Q: What does r2SCAN+U give for Fe₃O₆Ti [P1, No. 1]?
A: The bulk modulus is 201 GPa.

Task: estimate the r2SCAN+rVV10 result for Mg₂Se₆Tl₂U [C2/m, No. 12].
Answer: electric field gradient (EFG) Vzz at thallium nuclei -7.23 ×10²¹ V/m², η of the EFG at Tl 0.19, electric field gradient (EFG) Vzz at magnesium nuclei 0.014 ×10²¹ V/m², η of the EFG at Mg 0.61, Mg quadrupolar coupling magnitude 0.065 MHz and highest NQR transition frequency for Mg 0.018 MHz